RPBE ΔSCF on r²SCAN+rVV10 geometries run on bare Cu(100), surface Cu atom (bonded to 8 Cu, and to Si of the adsorbate; level with the adsorbate-free surface's top heavy atom) beside reacted SiH3(NiPr2) (split into C6H16NSi (on Cu) and H (on Cu)), coverage 0.99 per nm² (remark: its lab check passed, but had no case like this; other products may be lower) finished: BE(Cu 2p3/2) relative to the Fermi edge with single-line experimental calibration = 932.83 eV, Cu 2p3/2 binding energy shift relative to the substrate peak = 0.02 eV
r²SCAN run on α-aluminium oxide in R-3c, complex formed by a Mg substitutional on Al and an interstitial H atom, spin-polarized, total moment 0 μB at charge state 0 and 1 μB at charge state -1, not the lowest-energy structure but a metastable one at charge state 0 (remark: one charge is never the lowest (negative U); other motions may carry the capture; one vibration describes it poorly; from an extrapolated curve; such barriers missed their lab check, and real ones can be far lower) finished: Marcus-theory energy barrier to hole capture, initial charge -1 = 0.11 eV
ωB97X-D3(BJ) run on product complex of the gas-phase protolysis TaH2(NH2)Cp2 + NH3 → TaH(NH2)2Cp2 + H2, total electron spin 0 finished: tantalum–hydrogen distance for the bond that the reaction cleaves = 4.38 Å, Mayer bond order of the reaction's scissile Ta–H bond = 0.02, hydrogen–nitrogen distance for the bond that the reaction cleaves = 2.48 Å, Mayer bond order of the reaction's scissile H–N bond = 0.00, d(Ta–N) for the bond formed by the reaction = 2.15 Å, Mayer bond order of the Ta–N bond formed in the reaction = 0.87
PBEsol on r²SCAN geometries run on cubic HfN (hafnium mononitride) in Fm-3m, Cr diffusion via vacancies, substituting for Hf, as a complex with a vacant Hf site (remark: not checked against measurements; activation energies built on it missed their lab check) finished: Em (3D) = 3.54 eV, E_saddle,max (solute hops) − E_min (solute–vacancy pair) = 2.09 eV
HSE06-D3(BJ)//r²SCAN+rVV10 run on CdF2 (111), reaction Cd(acac)* + F* + Hacac(g) → Cd(acac)2* + HF(g) at a top Cd atom (originally bonded to 7 F), simulation cell with a 1.50 nm² cross-section parallel to the surface (remark: not checked against measurements) finished: ligand-uptake reaction energy = 0.06 eV
PBE0-D3(BJ)//ωB97X-D3(BJ) run on the gas-phase protolysis SiHCl(OH)2 + H2O → SiH(OH)3 + HCl (remark: the same calculation in ωB97M-V missed its lab check on activation energies) finished: 298 K activation enthalpy for the singlet channel measured from the separated-reactant asymptote = 54.2 kJ mol⁻¹
r²SCAN ΔSCF on r²SCAN+rVV10 geometries run on half-monolayer (2×1) phase of O in triply coordinated sites on Mo(110), O atom (in C4H10O3P; bonded to P, and to 2 Mo of the surface) of reacted BuPO3H2 (split into C4H10O3P (on Mo) and H (on O)), 0.55 nm⁻² coverage (remark: its lab check passed, but had no case like this; other products may be lower) finished: BE(O 1s) relative to the Fermi edge with single-line experimental calibration = 531.77 eV
transition-state theory on r²SCAN+rVV10 run on single Pt atom adsorbed on monolayer 1T-PtS2 (remark: this method missed its lab check on barriers) finished: per-path rate constant for hopping in the lowest-barrier direction at 25 °C = 2.2e+09 s⁻¹, per-path rate constant for hopping in the lowest-barrier direction at 100 °C = 8.7e+09 s⁻¹, per-path rate constant for hopping in the lowest-barrier direction at 250 °C = 4.2e+10 s⁻¹, per-path rate constant for hopping in the lowest-barrier direction at 400 °C = 1e+11 s⁻¹
r²SCAN with HSE06 band edges run on orthorhombic lead zirconium oxide, interstitial Ru atom, chemical potentials referenced to the elemental phases (remark: a lower state may be missing; not checked against measurements) finished: defect formation enthalpy with the Fermi energy at midgap = 2.43 eV, defect charge state q (EF at midgap) = 2 e
r²SCAN+rVV10 run on HfO2 in the orthorhombic Pbcn structure with 12.5% Ce substitution on the cation sublattice, on a (001) polar-phase template at -2% epitaxial strain, in its own energetically favored orientation, one Hf28Ce4O64 quasirandom configuration (remark: not checked against measurements) finished: relative energy (polar Pca2_1 film = 0) = 28.5 meV per formula unit
PBEsol (partly with r²SCAN force constants) + T-matrix and Boltzmann transport run on cubic indium(III) arsenide in F-43m, interstitial Mg atom, 1E20 defects/cc, defect charge +2, free-carrier scattering off (remark: the same calculation in r2SCAN missed its lab check on dopants that give free carriers; the defect's scattering is probably a little low; the host's gap nearly or wholly closes in this functional) finished: ⟨τph-def⁻¹⟩ at 0.5 THz (IFC perturbation only) = 0.044 ns⁻¹, ⟨τph-def⁻¹⟩ at 1 THz (IFC perturbation only) = 2.7 ns⁻¹, ⟨τph-def⁻¹⟩ at 1.5 THz (IFC perturbation only) = 55 ns⁻¹, ⟨τph-def⁻¹⟩ at 2 THz (IFC perturbation only) = 74 ns⁻¹
HSE run on monoclinic hafnium dioxide, complex formed by an Al substitutional on Hf and a Ta substitutional on Hf, charge +1, spin 1/2, about C1 symmetry, nucleus: O with 3 Hf at 2.03 to 2.16 Å, 2.94 Å from the atom with the most spin (remark: a lower, rearranged state exists) finished: p-orbital spin population in the atom's PAW sphere = 0.020 electrons
r²SCAN run on Ga7AlAs8 in F-43m, Mo on Al's site, an ordered alloy (remark: the spin is unsure) finished: number of unpaired electrons per defect of charge +1 = 2, number of unpaired electrons per defect of charge -1 = 0.0, Mo local moment for q = +1 (PAW sphere) = 1.69 μB
HSE run on Si self-diffusion along the Σ5 (001) twist grain boundary in diamond-cubic Si, with charge 0 (remark: not checked against measurements; not relaxed in its magnetic state) finished: change in diffusion activation energy from bulk to boundary (direction of lowest activation energy) = -0.95 eV
r²SCAN run on substitutional Al on the Co site at the coincidence-site interface of Si-terminated CoSi2(111) and Si-terminated 3C-SiC(111), 1 solute per 1.10 nm², 9:13 surface unit cell match, twist angle 13.9°, SiC strain 1.5% and 1.5% (remark: not checked against measurements; an idealized interface, with no sites tried inside the SiC; includes a transfer of charge that parted faces wouldn't have) finished: solute energy on the SiC fracture surface minus that on a substitutional site in bulk CoSi2 = -2.16 eV
r²SCAN run on amorphous In-Ga-Zn oxide (In:Ga:Zn = 1:4:1), Ga atom (bonded to 4 O; 3.28 Å from the defect) at an O vacancy holding one H (charge +1; as H on metal; the missing O was bonded to 1 In, 1 Ga and 1 Zn; nearest metals Ga at 1.9 Å, In at 2.2 Å, Zn at 2.2 Å, Ga at 3.4 Å and Ga at 3.6 Å) (remark: such values missed their lab check; a learned potential made the glass) finished: C_Q (e²qQ/h) of ⁷¹Ga = 17.3 MHz, quadrupolar asymmetry = 0.29